When H in an interstitial position complexed with O replacing N (H_i–O_N) in beta-Si3N4 (P6_3/m, #176) (on N bonded to 3 Si at 1.74 Å on average, magnetization 0 μB per cell at charge -2 and 1 μB per cell at charge -3, not the lowest-energy form at charge -2) is calculated with r²SCAN (remark: it has rearranged away from the named sites; one charge is never the lowest (negative U); the pair isn't bound at some charges; such values missed their lab check), the Franck–Condon energy E_FC in final charge state -2, from the ground-state geometry of initial charge state -3 is 1.22 eV, the S (q = -2, from the q = -3 geometry) is 26, the effective phonon energy ħΩ in charge state -2, along the -2/-3 configuration coordinate is 42 meV, the effective phonon energy ħΩ in charge state -3, along the -2/-3 configuration coordinate is 40 meV and the spectral width of the emission at T = 0 K (h⁺ capture, initial q = -3) is 0.57 eV.